Simulation summary

With BEEF-vdW, we obtain for Sr2CaBN3 [No. 123] an E_f of -1.01 eV atom⁻¹.
With r2SCAN+rVV10, we obtain for Sn3Pb6Si [No. 160] an E_f of 0.25 eV atom⁻¹.
Calculations on CaLa2Zn [No. 123] with PET-OMat-S (machine-learned potential) yield an E_f of -0.13 eV atom⁻¹.
Calculations on Li2TlAsI6 [No. 148] with DFT-HSE06 yield an E_f of -0.82 eV atom⁻¹.
Calculations on ZrSn2Se4Te2 [No. 156] with TM (remark: doubtful: it includes the strain energy of another functional's geometry) yield an E_f of -0.63 eV atom⁻¹.
Calculations on Zr2NbVN4 [P3m1] with MACE-MPA-0 (machine-learned potential) yield an E_f of -1.31 eV atom⁻¹.
Calculations on Si3Ge5 [Amm2] with DFT-PBEsol yield an E_f of 0.01 eV atom⁻¹.
Calculations on SnGe5 [No. 156] with DFT (LDA) yield an E_f of 0.04 eV atom⁻¹.
Calculations on Tl4Pt2S2TeSe [No. 8] with PET-OMAD-S (machine-learned potential) yield an E_f of -0.32 eV atom⁻¹.
With DFT-PBEsol, we obtain for Cd4HgSTe4 [No. 160] an E_f of -0.35 eV atom⁻¹.
With r2SCAN+rVV10, we obtain for CoSbS4 [No. 12] an E_f of -0.43 eV atom⁻¹.
With RPA@r2SCAN, we obtain for ScAgS2 [No. 156] an E_f of -1.47 eV atom⁻¹.
With DFT-PBEsol, we obtain for Cs4SSe [No. 166] an E_f of -1.08 eV atom⁻¹.
Calculations on Rb2AlH5 [No. 123] with DFT-HSE06 yield an E_f of -0.26 eV atom⁻¹.
Calculations on Sn5Ge2Si3 [No. 160] with DFT (LDA) yield an E_f of 0.16 eV atom⁻¹.
With DFT-r2SCAN, we obtain for TaBTe [No. 166] (remark: doubtful: it includes the strain energy of another functional's geometry) an E_f of -0.51 eV atom⁻¹.
Calculations on NbPd2Al [No. 123] with SevenNet-0 (machine-learned potential) yield an E_f of -0.60 eV atom⁻¹.
Calculations on W2P3 [P-6m2] with vdW-DF yield an E_f of -0.29 eV atom⁻¹.
Calculations on Pb2Mg2S3Se [R-3m] with DFT-PBEsol yield an E_f of -0.95 eV atom⁻¹.
With DFT (LDA), we obtain for In2B3As4Sb [No. 8] an E_f of 0.18 eV atom⁻¹.
With vdW-DF-C09, we obtain for CGe2Si5 [I-42m] an E_f of 0.11 eV atom⁻¹.
Calculations on CdGa2GeO6 [P-3m1] with SevenNet-l3i5+D3(BJ) (machine-learned potential) yield an E_f of -1.51 eV atom⁻¹.
Calculations on SrAg2Al [No. 166] with DFT-PBEsol yield an E_f of -0.26 eV atom⁻¹.
Calculations on In4As3Sb [No. 38] with DFT (LDA) (remark: doubtful: it includes the strain energy of another functional's geometry) yield an E_f of -0.15 eV atom⁻¹.